[rev-vdW-DF2] hydroxylated (101) face of α-cristobalite SiO2 with 4.9 OH nm⁻² present as single silanols, band of the Si-O stretch of OH bonded to Hf and Si (mixed with the torsion of OH bonded to Si; 2 modes per cell) at the reacting site before the step Hf-O-H* + GaMe3 → Hf-O-GaMe2* + CH4 (earlier: HfCl4 binds at O-H and loses Cl as HCl, then H2O replaces the grafted group's Cl with OH, releasing HCl (three times)), 1.6 nm² supercell: mean length of the stretching bonds = 1.682 Å
[PBEsol] bare (110)-oriented Mo, band of the antisymmetric N-H stretch of NH2 bonded to two Mo (one mode per cell) at the reacting site before the step NH2* → NH* + H* (earlier: NH2 is adsorbed alone), 1.1 nm² supercell: mean length of the stretching bonds = 1.027 Å
[rev-vdW-DF2] bare hexagonal La2O3(0001), band of the antisymmetric Mo-O stretch of O bonded to La and Mo (2 modes per cell) at the reacting site after the step MoO2Cl2 → MoO2Cl* + Cl*, 1.2 nm² cell (remark: the product may have lower forms): mean length of the stretching bonds = 1.773 Å
[PBEsol] NH2/NH-terminated β-Si3N4(0001) (6.0 NH2 nm⁻², 6.0 NH nm⁻²), band of the symmetric N-H stretch of weakly hydrogen-bonded NH2 bonded to Si (one mode per cell) at the reacting site before the step N-H* + SiHCl3 → N-SiHCl2* + HCl, 1.5 nm² supercell: mean length of the stretching bonds = 1.023 Å
[rev-vdW-DF2] OH-terminated amorphous InGaZnO4 (6.9 OH nm⁻²), band of the antisymmetric C-H stretch of CH3 bonded to Ga (2 modes per cell) at the reacting site after the step O-GaMe2* + H2O → O-GaMe(OH)* + CH4 (earlier: GaMe3 binds at O-H and loses Me as CH4), 1.2 nm² supercell (remark: one small patch, and a learned potential made the glass; the product may have lower forms): mean length of the stretching bonds = 1.099 Å
[PBEsol] bare (111)-oriented Ir, band of the Ir-C stretch of CH3 bonded to Ir (one mode per cell) at the reacting site after the step SiMe3* → SiMe2* + Me* (earlier: SiMe3(NMe2) dissociates at its bond to NMe2), 1.0 nm² supercell (remark: the product may have lower forms): mean length of the stretching bonds = 2.108 Å
[PBEsol] H-passivated Si(100)-2×1 surface made up of H–Si–Si–H dimers, band of the symmetric B-Cl stretch of Cl bonded to B (mixed with the Si-B stretch of B bonded to two Cl and Si; the higher in wavenumber of 2 such; one mode per cell) at the reacting site after the step Si-H* + BCl3 → Si-BCl2* + HCl, 1.2 nm² supercell (remark: the product may have lower forms): mean length of the stretching bonds = 1.748 Å
[PBEsol] hydroxylated (001)-oriented monoclinic HfO2 surface with 7.6 × 10¹⁴ bridging OH/cm², band of the O-H stretch of OH bonded to two Hf (4 modes per cell), 1.1 nm² supercell: mean length of the stretching bonds = 0.971 Å
[r2SCAN+rVV10] bare (0001)-oriented Ru, band of the C-O stretch of O bonded to C and Ru (the higher in wavenumber of 2 such; one mode per cell) at the reacting site before the step W(CO)5* → W(CO)4* + CO* (earlier: W(CO)6 dissociates at its bond to CO), 1.0 nm² supercell: mean length of the stretching bonds = 1.220 Å, Cartesian force constant between the bond's two atoms (along the bond) = 57.1 eV/Å²
[PBEsol] hydroxylated α-Al2O3(1-102) slab bearing 4.1 terminal and 4.1 bridged OH per square nanometer of surface, band of the O-H stretch of hydrogen-bonded OH bonded to three Al (the higher in wavenumber of 2 such; one mode per cell) at the reacting site after the step O-H* + HfCl4 → O-HfCl3* + HCl, 1.2 nm² supercell (remark: the product may have lower forms): mean length of the stretching bonds = 1.067 Å
[rev-vdW-DF2] bare (111)-oriented Rh, band of the O-C stretch of CH3 bonded to O (one mode per cell) at the reacting site before the step OMe* → O* + CH3* (earlier: OMe is adsorbed alone), 1.0 nm² supercell: mean length of the stretching bonds = 1.435 Å
[PBEsol] SH/H-terminated Ge(100)-(2×1) (one of each per dimer, all SH on the same side of the dimer row), band of the Ge-S stretch of SH bonded to Ge (3 modes per cell) at the reacting site before the step S-H* + Hf(NMe2)4 → S-Hf(NMe2)3* + HNMe2, 1.3 nm² supercell: mean length of the stretching bonds = 2.249 Å